formula  space group  functional  remark  formation energy per atom [eV/atom]
PtAuAg2  Pmm2  DFT (r2SCAN)  -  -0.03
Ca-La-Ag compound CaLa<sub>2</sub>Ag<sub>6</sub>  P6/mmm  DFT (r2SCAN)  -  -0.27
K2SCl4Br2  I4/m  DFT (LDA)  doubtful: it includes the strain energy of another functional's geometry  -1.19
PbCs<sub>2</sub>SbH  P2<sub>1</sub>/m  PET-MAD-S 1.6 (machine-learned potential)  -  -0.44
lanthanum gold silicide La<sub>2</sub>AuSi<sub>2</sub>  C2/m  DFT (r2SCAN)  -  -0.87
Zr6IrSb2  P-62m  hybrid DFT (HSE06)  -  -0.83
Pd-Zn-Al compound Pd<sub>2</sub>Zn<sub>3</sub>Al<sub>2</sub>  C2/m  hybrid DFT (HSE06)  doubtful: it includes the strain energy of another functional's geometry  -0.57
Bi<sub>4</sub>GaAl<sub>3</sub>Cd<sub>4</sub>Te<sub>4</sub>  R3m  DFT (r2SCAN)  -  -0.28
K2MgH3F  Immm  DFT (PBEsol)  -  -0.99
Ni2In3Au5Ag2  Imm2  PET-OMat-S (machine-learned potential)  -  -0.09
hafnium titanium germanide Hf<sub>2</sub>TiGe<sub>2</sub>  P4/mbm  SCAN+rVV10  -  -0.78
Zn<sub>2</sub>CsBO<sub>3</sub>Cl<sub>2</sub>  R32  SevenNet-l3i5 (machine-learned potential)  -  -1.87
Ba-Ca-Zn compound BaCa<sub>4</sub>Zn  P4/mmm  r2SCAN+SOC  doubtful: it includes the strain energy of another functional's geometry  -0.04
Y-Pd compound Y<sub>3</sub>Pd<sub>2</sub>  P4/mbm  hybrid DFT (HSE06)  doubtful: it includes the strain energy of another functional's geometry  -0.84
lanthanum copper selenide La<sub>6</sub>CuSe<sub>5</sub>  C2/m  r2SCAN+D4  -  -1.90
calcium indium gallium fluoride CaInGaF<sub>6</sub>  P312  SevenNet-0 (machine-learned potential)  -  -2.81
Al<sub>3</sub>GaAs<sub>2</sub>Sb<sub>2</sub>  P3m1  DFT (PBEsol)  -  -0.21
hafnium tantalum silicide HfTaSi  P4/nmm  hybrid DFT (HSE06)  doubtful: it includes the strain energy of another functional's geometry  -0.74
Pt-Au compound PtAu<sub>3</sub>  R-3m  r2SCAN+SOC  doubtful: it includes the strain energy of another functional's geometry  0.01
chalcopyrite ZnGeSb<sub>2</sub>  -  DFT (r2SCAN)  -  -0.05
Cu-Au-In compound Cu<sub>7</sub>AuIn  Imm2  DFT (r2SCAN)  doubtful: it includes the strain energy of another functional's geometry  -0.01
zirconium tungsten carbide Zr<sub>3</sub>W<sub>3</sub>C<sub>5</sub>  Cm  optB88-vdW  doubtful: it includes the strain energy of another functional's geometry  -0.57
lanthanum oxide La<sub>3</sub>O<sub>8</sub>  P-31m  TM  doubtful: it includes the strain energy of another functional's geometry  -1.50
6H-BaFeO3  P63/mmc  optPBE-vdW  -  -2.23